When N2 O1 U3 (C2/m, No. 12) is calculated with r2SCAN, the D(EF) is 0.70 per eV per atom.